DFT results

PBEsol gives In8AlGaP4Sb6 [C2, #5] (remark: doubtful: it relaxed to a cell whose proportions differ from the given one's by over 8%) an average volume per atom of 29.5 Å³ per atom.
PBEsol predicts that a neutral Sb vacancy (site 1 of 2) in B7P4AsSb2 [Cm] (28-atom cell, from the pure elements) has a formation energy E_f of 3.92 eV.
EAM (force field) gives Ta2Ti5WMo4 [I4/mmm, #139] (remark: doubtful: the cell and its end members may not have kept one structure) a mixing energy relative to TaW3Mo2 and TaTi3Mo2 in the P4/mmm structure of 56.47 meV/atom.
rVV10 gives Bi2SbGaTe6 [Pm, #6] (remark: without LO-TO splitting) a maximum zone-center phonon frequency (no LO-TO splitting) of 158 1/cm.
r2SCAN+rVV10 gives the (11-20) surface of TiCoAl2 [R-3m] (5.5 Å film) a net magnetization of 0.54 μ_B/atom.
TM predicts that a neutral S vacancy (site 1 of 2) in a sheet of Pt2SSe3 (36-atom cell, from the pure elements) (remark: doubtful: it includes the strain energy of another functional's geometry) has a formation energy E_f of 2.17 eV.
r2SCAN predicts that Cs2AlGaH4 [Pm, #6] has a calculated VBM–CBM gap of 1.16 eV.
HSE06+D3(BJ) gives an ultrathin sheet of Pt4S5Te3 [Pm, #6] (1-layer-thick film) (remark: doubtful) an electron affinity (EA) of 4.16 eV.
optB88-vdW gives the (110) Zr2AuB2 surface [Cmmm, #65] (d_slab = 9.1 Å) an average DOS within approximately ±0.2 eV of the Fermi level of 0.636 states/eV per atom.
r2SCAN+D3(BJ) predicts that Cs2PtIClBr2 [Pm, #6] has an enthalpy of formation of -1.48 eV per atom.
r2SCAN gives PdNi3GeSi3 [R3] (remark: doubtful: the average over energy may be far from the value at the Fermi level itself, and can even change the other way) an average DOS within approximately ±0.4 eV of the Fermi level of 0.370 states/eV per atom.
PET-OMAD-S (machine-learned potential) predicts that the (110) Y3AgZn2 surface [P4/mmm, #123] (d_slab = 10.0 Å) has a surface energy of 0.99 J/m2.
HSE06 gives the (010) Au5Ag4In2 surface [Pbam, #55] (d_slab = 9.3 Å) a work function φ of 4.46 eV.
WC predicts that Mg2ZnAl3Sb3Te3 [Cm, #8] has an average volume per atom of 30.9 Å³ per atom.
r2SCAN predicts that the (010) V2FePt3 surface [Cmmm, #65] (d_slab = 11.3 Å) (remark: not the ground state; doubtful: the run may have ended in a false, metastable or unconverged electronic or spin state) has an average nearest-neighbor distance of 2.684 angstrom, a film thickness measured between the outermost atomic centers of 9.861 angstrom and a minimum nearest-neighbour distance of 2.668 angstrom.
M11 gives neutral interstitial He (He_i) in CrMnSb2O8 [Cmmm, #65] (24-atom simulation cell) (remark: not the ground state) a calculated max. energy gap near EF of 8.206 eV, a calculated E_LUMO − E_HOMO of 8.206 eV, a net μ_spin per cell of 14 μB and a maximum site-projected spin moment of 4.130 μB.
HSE06 gives a Ti dopant on a Nb site (Ti_Nb) in Ba2LaNbO6 [R-3, #148] (1 out of 4) (remark: doubtful: it includes the strain energy of another functional's geometry) a substitution energy of 2.57 eV.
r2SCAN+D3(BJ)-ATM predicts that Ti substituting for Zr in SrLa2ZrO6 [R3] (1 in 4) has a substitution energy of 1.21 eV.
PBEsol+SOC gives Ir substituting for Co (site 4 of 4) in Fe2Co3 [P-6m2] (16.7% Ir) an average DOS within approximately ±0.4 eV of the Fermi level of 1.457 states/eV per atom, a net μ_spin per cell of 17.82 μB, a maximum site-projected spin moment of 2.463 μB and a maximum absolute local orbital moment of 0.084 μB.
HSE06 predicts that Hf substituting for La in LaPtAs [P-6m2] (1 in 12) has an average DOS within approximately ±0.4 eV of the Fermi level of 0.277 states/eV per atom.
r2SCAN predicts that Pd4CoNi3Ge4 [I-42m, #121] has a theoretical density of 9.768 g/cm³, an average nearest-neighbor distance of 2.376 angstrom, a unit-cell edge length a of 5.092 angstrom, a cell length c of 12.47 angstrom, a mean bond length at the Ni site for 8-fold coordination of 2.453 angstrom and a mean bond length at the Co site for 8-fold coordination of 2.428 angstrom.
WC predicts that NaIBr3 [P-1] (remark: doubtful) has a conduction-band effective mass of 1.74 mₑ.
r2SCAN gives the (110) Mg2Cr2O7 surface [C2/m, #12] (d_slab = 14.8 Å) an average nearest-neighbor distance of 1.744 angstrom, a film thickness measured between the outermost atomic centers of 14.27 angstrom and a minimum nearest-neighbour distance of 1.622 angstrom.
PBEsol predicts that the (001) surface of Sc2Ge [P4/nmm] (14.8 Å film) has a surface energy of 1.03 J/m2.
HSE03+SOC gives a (11-20) film of Co2NiSi3 (about 8 Å thick ({110} on the underlying cubic axes), with Pd for the outermost Co) an average DOS within approximately ±0.2 eV of the Fermi level of 0.252 states/eV per atom.
PBEsol gives a Si dopant on a Ga site (Si_Ga) in CrPt9Ga2 [P4/mmm, #123] (1 out of 8) an average DOS within approximately ±0.4 eV of the Fermi level of 0.774 states/eV per atom, a spin polarization near the Fermi level of 35.08 %, a net μ_spin per cell of 8.901 μB and a maximum site-projected spin moment of 2.537 μB.
SevenNet-l3i5 (machine-learned potential) predicts that BaY2SeS2 [C2/m, #12] has an enthalpy of formation of -1.97 eV per atom.
HSE06 gives Zr6PdIn [I4/mmm, #139] a calculated VBM–CBM gap of 0.00 eV.
PBEsol gives the (11-20) HgSnS surface [P3m1, #156] (d_slab = 7.9 Å) a calculated VBM–CBM gap of 0.65 eV.
r2SCAN gives the (10-10) SrNi2Ge surface [R-3m, #166] (d_slab = 9.4 Å) a surface energy of 1.47 J/m2.
LDA predicts that the (100) Ca3HfZr2N6 surface [C2/m, #12] (d_slab = 14.1 Å) has an electron affinity (EA) of 3.14 eV.
vdW-DF2 gives neutral interstitial O (O_i) in BaCuN [P-1, #2] (relative to the pure elements, supercell of 36 atoms) (remark: doubtful: it includes the strain energy of another functional's geometry) a formation energy E_f of -2.32 eV.